DFT results

| Crystal | Symmetry | Case | Functional | Remark | Result |
|---|---|---|---|---|---|
| Cu2InGaTe4 | I-4 | - | r2SCAN | - | r2SCAN high-frequency relative permittivity 11.56 |
| Mg<sub>2</sub>C<sub>3</sub> | C2/m, #12 | - | HSE06 | - | computed minimum direct band gap 3.10 eV |
| MgIn<sub>2</sub>GeN<sub>4</sub> | I-42m, #121 | - | optB86b-vdW | - | D<sub>calc</sub> 5.77 g/cm³; formation energy ΔE<sub>cp</sub> relative to the most competing phases 40 meV atom⁻¹ |
| La16Pd15SnSb32 | I-42m | element: Sn | r2SCAN+rVV10 | - | range of ¹¹⁹Sn Mössbauer isomer shifts across sites 0.00 mm/s; ¹¹⁹Sn quadrupole splitting 0.31 mm/s |
| CuCd2InS4 | I-4 | - | HSE06 | - | computed minimum direct band gap 1.49 eV; computed E<sub>g</sub> (with SOC) 1.48 eV |
| Tc<sub>2</sub>FeSi | Pmn2<sub>1</sub>, #31 | - | r2SCAN | - | formation energy -0.16 eV per atom |
| Zr<sub>5</sub>Pb<sub>3</sub>As | P6<sub>3</sub>/mcm, #193 | - | r2SCAN | - | volume per atom 22.2 A^3/atom |
| Ba<sub>3</sub>Lu<sub>4</sub>O<sub>9</sub> | R3, #146 | - | the study of doping limits (r2SCAN, against HSE06's band edges) | - | p-type dopability limit above the valence band edge 0.72 eV |
| 2H-NbTe<sub>2</sub> | - | - | r2SCAN+rVV10 | - | exfoliation energy (E<sub>exf</sub>) 22.1 meV/Å²; exfoliation energy E<sub>exf</sub> (dispersion term omitted) 4 meV/Å² |
| Heusler LiNi<sub>2</sub>Ge | Fm-3m, #225 | - | r2SCAN | - | D<sub>calc</sub> 7.38 g/cm³; formation energy ΔE<sub>cp</sub> relative to the most competing phases 7 meV atom⁻¹; atomisation energy per atom 4.00 eV per atom; D(E<sub>F</sub>) 0.63 per eV per atom |
| LaNiI | P-3m1, #164 | - | HSE06 | - | computed electronic band gap 0.32 eV |
| TaPtTe<sub>5</sub> | Cmcm, #63 | scheme: MBD-FI, parts: layers | HSE06+TS (on r2SCAN+rVV10's structures) | - | HSE06 exfoliation energy E<sub>exf</sub> with TS dispersion correction 23.1 meV/Å² |
| Zr<sub>4</sub>Ti<sub>3</sub> (21-31) | P6<sub>3</sub>/m, #176 | - | r2SCAN | - | vacuum work function 3.64 eV |
| CaFe<sub>3</sub>Ti<sub>4</sub>O<sub>12</sub> (110) | Im-3, #204 | - | r2SCAN+U | - | NH<sub>3</sub> adsorption energy at a metal or metalloid cation site -1.06 eV |
| La<sub>3</sub>InTe<sub>6</sub> | Cmc2<sub>1</sub>, #36 | - | r2SCAN | - | volume per atom 37.4 A^3/atom |
| Ti2ZnN | Cmcm | - | r2SCAN | −1.95 eV on another face | OH adsorption energy (r2SCAN) -1.498 eV |
| BiSbS<sub>3</sub> | Pnma, #62 | - | r2SCAN+rVV10, harmonic | - | softest optical mode frequency at the Γ point (r2SCAN, negative for an unstable mode) 22 cm⁻¹; frequency of the top phonon branch at Γ at the r2SCAN level, ignoring LO-TO splitting 327 cm⁻¹; lowest r2SCAN phonon frequency at zone-boundary points q = G/2 (negative if imaginary) 16 cm⁻¹; r2SCAN most negative phonon frequency (0 if no imaginary modes) 0 cm⁻¹; maximum phonon frequency (r2SCAN) 333 cm⁻¹; r²SCAN mean phonon frequency 163 cm⁻¹ |
| Y<sub>3</sub>Ni<sub>3</sub>Cu | Cmcm, #63 | - | r2SCAN | - | volume per atom 18.4 A^3/atom |
| Rb<sub>3</sub>YF<sub>6</sub> (101) | I4/mmm, #139 | different surface termination | r2SCAN | perhaps lowered by a distortion | γ<sub>surf</sub> 0.48 J/m2 |
| CdZn<sub>2</sub>S<sub>3</sub> (310) | C222<sub>1</sub>, #20 | - | r2SCAN | - | ionisation energy 6.29 eV |
| Fe<sub>5</sub>AlSi<sub>4</sub> (110) | P4/mmm, #123 | NSP calculation | PBEsol | - | vacuum work function 5.00 eV |
| TlTiWO<sub>5</sub>F | Ima2, #46 | - | r2SCAN | - | D<sub>calc</sub> 6.52 g/cm³; formation energy ΔE<sub>cp</sub> relative to the most competing phases 22 meV atom⁻¹; atomisation energy per atom 5.88 eV per atom |
| Y<sub>16</sub>Bi<sub>15</sub>CuO<sub>48</sub> | P1, #1 | - | r2SCAN | - | D<sub>calc</sub> 6.96 g/cm³; formation energy ΔE<sub>cp</sub> relative to the most competing phases 87 meV atom⁻¹; atomisation energy per atom 5.50 eV per atom |
| Sc<sub>5</sub>Hf<sub>3</sub>N<sub>8</sub> | R-3m, #166 | - | r2SCAN | - | formation energy -2.17 eV per atom |